Simulation summary

Calculations on CaAg$_2$SiS$_4$ [I$\bar{4}$2m] with vdW-DF-C09 (remark: doubtful: it relaxed to a cell whose proportions differ from the given one's by over 8%) yield a volume of 22.3 Å³ per atom.